DFT results

## orthorhombic Zn3Fe5 (No. 25)
r2SCAN results
number of electrons in occupied 3d states per Fe atom: 6.8
occupied Fe 3d band centre relative to E_F: -2.75 eV
number of electrons in occupied 3d states per Zn atom: 10
occupied Zn 3d band centre relative to E_F: -7.66 eV

## orthorhombic Zn3O9S2 (No. 63)
r2SCAN results
number of electrons in occupied 3d states per Zn atom: 9.9
band center ε_3d − E_VBM of occupied Zn states: -4.29 eV
number of electrons in occupied 3p states per S atom: 1.2
band center ε_3p − E_VBM of occupied S states: -6.74 eV
number of electrons in occupied 2p states per O atom: 5.0
band center ε_2p − E_VBM of occupied O states: -3.42 eV

## Zr5TaFe4 (P4/mmm)
r2SCAN results
number of electrons in occupied 4d states per Zr atom: 3.2
occupied Zr 4d band centre relative to E_F: -1.98 eV
number of electrons in occupied 5d states per Ta atom: 4.0
occupied Ta 5d band centre relative to E_F: -1.55 eV
number of electrons in occupied 3d states per Fe atom: 6.9
occupied Fe 3d band centre relative to E_F: -1.58 eV

## rhombohedral Bi2Ag3K2Cs (No. 166)
r2SCAN+rVV10 results
number of electrons in occupied 5p states per Cs atom: 6.0
band center ε_5p − E_VBM of occupied Cs states: -9.13 eV
number of electrons in occupied 3p states per K atom: 6.0
band center ε_3p − E_VBM of occupied K states: -14.52 eV
number of electrons in occupied 4d states per Ag atom: 9.9
band center ε_4d − E_VBM of occupied Ag states: -3.94 eV

## tetragonal Al4Au3PtSr2 (No. 115)
r2SCAN results
number of electrons in occupied 5d states per Pt atom: 9.2
occupied Pt 5d band centre relative to E_F: -3.51 eV
number of electrons in occupied 5d states per Au atom: 9.6
occupied Au 5d band centre relative to E_F: -5.44 eV
number of electrons in occupied 3p states per Al atom: 2.4
occupied Al 3p band centre relative to E_F: -3.08 eV

## tetragonal Cr2LuSi2 (No. 139)
r2SCAN results
number of electrons in occupied 5d states per Lu atom: 2.3
occupied Lu 5d band centre relative to E_F: -2.76 eV
number of electrons in occupied 4f states per Lu atom: 14
occupied Lu 4f band centre relative to E_F: -4.69 eV
number of electrons in occupied 3d states per Cr atom: 5.1
occupied Cr 3d band centre relative to E_F: -2.06 eV

## trigonal Sn6Ti10Sb (No. 162)
r2SCAN results
number of electrons in occupied 3d states per Ti atom: 3.0
occupied Ti 3d band centre relative to E_F: -1.37 eV
number of electrons in occupied 5s states per Sn atom: 1.4
occupied Sn 5s band centre relative to E_F: -7.94 eV
number of electrons in occupied 5p states per Sn atom: 3.1
occupied Sn 5p band centre relative to E_F: -2.89 eV

## monoclinic RhLa6Cl11 (No. 12)
r2SCAN+rVV10 results
number of electrons in occupied 3p states per Cl atom: 5.4
band center ε_3p − E_VBM of occupied Cl states: -5.61 eV